rVV10 gives Ag6Cu3Al5Sn (Fmm2, #42) a density of states within about 0.4 eV of the Fermi level of 0.381 states/eV per atom and an energy of mixing from Ag2CuSn2 and Ag2CuAl2 in the I4/mmm structure of 41.44 meV/atom.